Simulation summary

Formula	Functional	Remark	Result
In0.1875Ga0.8125As0.4375Sb0.5625/InAs interface, pseudomorphic on GaSb(110)	HSE06+SOC	-	electron barrier from the first layer into the second -0.356 eV; hole barrier from the first layer into the second 0.449 eV; theoretical first layer's gap 0.161 eV; theoretical second layer's gap 0.253 eV
interface between Au3Fe and HfO2	r2SCAN with HSE06 band edges	a learned potential made the glass; doubtful	hole barrier 3.164 eV
Sc3CoC4 in contact with ZnTe (001)	DFT (r2SCAN)	-	interface energy -0.27 J/m²
ZnF2 (110) [P42/mnm]/GeO2 (100) [P42/mnm]	r2SCAN+rVV10 with HSE06 band edges	-	valence offset (film less substrate) -0.76 eV; conduction offset (film less substrate) 1.64 eV
LiF (100) [Fm-3m]/Sb2Se3 (100) [Pnma] interface	r2SCAN+rVV10	-	work of separation 0.19 J/m²; shortest distance across 2.76 Å; interface dipole -0.09 eV
NbGe2 in contact with SiGe (110)	r2SCAN with HSE06 band edges	-	electron barrier 0.66 eV; hole barrier 0.38 eV
NbSn2 on 4H-SiC(000-1)	DFT (r2SCAN)	-	interface energy 1.55 J/m²
BaSi6 on GaN(0001)	DFT (r2SCAN)	-	interface energy 0.29 J/m²
CoAl in contact with 4H-SiC (000-1)	r2SCAN with HSE06 band edges	this method failed its lab check	electron barrier 1.07 eV; hole barrier 2.07 eV
Ni5Ga3 in contact with Si (111)	DFT (r2SCAN)	-	interface energy 0.40 J/m²
Mo(110) on BaO-ended BaZrO3(001) (cubic perovskite structure)	r2SCAN+rVV10	the interface didn't stay intact; this method failed a lab check: a work of adhesion's change between two substrates	work of separation 0.89 J/m²; work of adhesion (at most twice the metal's surface energy) 0.89 J/m²; contact angle 137 degrees
Ga0.625Al0.375N/Ga0.8125Al0.1875N interface, pseudomorphic on GaN(0001)	HSE06+SOC	this method failed a lab check: barrier for holes	hole barrier from the first layer into the second -0.089 eV